| Formula | System | Functional | Remark | Q_Bader(Mg), q = +3 [e] |
|---|---|---|---|---|
| cubic Dy2O3 | Mg-for-Dy substitution (Mg_Dy), on the 8a site with 6 O neighbours at a mean 2.28 Å | r2SCAN | this charge state isn't settled | 1.76 |